[r2SCAN] LaCu2SnSb (P4/nmm), (110) surface, 4.4 Å film: computed Eg = 0.0 eV
[PBEsol+DMFT] Ge1 Ni1 Zr1 (Pnma), (100) facet, 6.5 Å film: computed Eg = 0.0 eV
[AM05] H4 Pd1 Rb2 (I4/mmm), (100) facet, 12.0 Å film: computed Eg = 2.6 eV
[HSE12s] Mg1 Te3 Zn2 (Cc): computed Eg = 2.6 eV
[r2SCAN] Fe4 Hf3 Ta1 (P4/mmm): computed Eg = 0.0 eV
[HSE06] Cd2 Hg1 Te3 (Cc), (010) facet, 13.8 Å film: computed Eg = 1.6 eV
[HISS] As1 Fr1 Na2 S4 (I-42m), (100) facet, 10.8 Å film: computed Eg = 3.8 eV
[HSE06] Co3 Si1 (I4/mmm), (100) facet, 7.1 Å film: computed Eg = 0.0 eV; vs experiment: bulk Co3 Si1 (phase not stated): band gap = 0 eV (metallic, no gap)
[optB86b-vdW] Bi1 Ir1 Th1, (110)-oriented film, about 7 Å thick, with La for the outermost Th: computed Eg = 0.0 eV
[BLYP] Al1 Mg2 Pd1 (P6_3/mmc), (0001) facet, 8.6 Å film: computed Eg = 0.0 eV
[r2SCAN+D4] In1 N1 O1 Zn1 (Pmc2_1), (010) facet, 5.8 Å film (remark: doubtful: the cells may differ in a second way, such as a distortion that only some of them made, so their differences needn't come from the stated change): computed Eg = 1.1 eV
[r2SCAN] F6 Fr1 Nb1 (R-3), (11-20) facet, 8.1 Å film: computed Eg = 6.1 eV
[HSE06] In5NP2As2 (Cm), (010) surface, 6.1 Å film: computed Eg = 1.5 eV
[r2SCAN] Au1 Ga1 Zr1 (F-43m), (110) facet, 4.4 Å film: computed Eg = 0.0 eV
[HISS] K2PdTe2 (Immm), (100) surface, 8.0 Å film: computed Eg = 0.0 eV
[PBEsol] Cu1 Pt4 Sn1 (C2/m): computed Eg = 0.0 eV
[HSE06] TiPdSi (P-62m), (10-10) surface, 3.7 Å film: computed Eg = 0.0 eV
[HSE06] Cr6 Ge6 Sc1 (P6/mmm): computed Eg = 0.0 eV
[PBEsol] C2 Mo1 U1 (Pnma), (001) facet, 5.5 Å film: computed Eg = 0.0 eV
[r2SCAN] In2 Pd2 Sc1 (P-3m1), (0001) facet, 10.9 Å film: computed Eg = 0.0 eV
[PBEsol] C1 Sc2 (P-3m1): computed Eg = 0.0 eV
[HSE12s] Pb1 Sn1 Te2 (P4/mmm): computed Eg = 0.3 eV
[HSEsol] TiCoSi4 (R-3m), (11-20) surface, 3.6 Å film: computed Eg = 0.0 eV
[HSE06] Au2 Ba8 P1 (C2/m), (001) facet, 14.8 Å film: computed Eg = 0.0 eV